LuMo(PO4)3 [No. 14], (001) facet by DFT-r2SCAN (remark: may be polar) -> surface energy 1.1 J/m²
MnC2H3PO6·2H2O [No. 14], (010) facet by r²SCAN+U+rVV10 -> surface energy 0.5 J/m²
Ta2Ir2AlSb [No. 122], (213) facet by DFT-PBEsol (remark: may be polar) -> surface energy 2.4 J/m²
NaBaHfSbO6 [No. 11], (001) facet by DFT-r2SCAN (remark: perhaps lowered by a distortion) -> surface energy 1.3 J/m²
Zn4Ti3Ge3O16 [No. 1], (2-10) facet by DFT-r2SCAN -> surface energy 1.2 J/m²
Y2Zr7N10 [P63/mmc], (0001) surface by DFT-r2SCAN -> surface energy 0.6 J/m²
(NH4)3Zn5In2F15 [C2], (11-1) surface by DFT-r2SCAN -> surface energy 0.4 J/m²
CoOsSiP7 [No. 7], (011) facet, NSP calculation by DFT-r2SCAN (remark: may be polar) -> surface energy 1.4 J/m²
RbCa2Cl5 [No. 12], (021) facet by r²SCAN+rVV10 -> surface energy 0.2 J/m²
CuSc5O8 [C2], (100) surface by DFT-r2SCAN -> surface energy 2.0 J/m²
B2TeO6 [No. 14], (010) facet by r²SCAN+D4 -> surface energy 0.8 J/m²
TiOs3Si2 [No. 164], (10-13) facet by DFT-r2SCAN -> surface energy 2.5 J/m²
Li16Zn8Al16Se39 [No. 1], (10-1) facet by r²SCAN+rVV10 (remark: may be polar) -> surface energy 0.7 J/m²
Sr2BeAs2 [No. 59], (011) facet by r²SCAN+rVV10 -> surface energy 0.7 J/m²
Ti2Ru4AlSi [No. 123], (113) facet by DFT-r2SCAN -> surface energy 2.8 J/m²
TiPt5Al [No. 123], (001) facet by DFT-r2SCAN -> surface energy 2.0 J/m²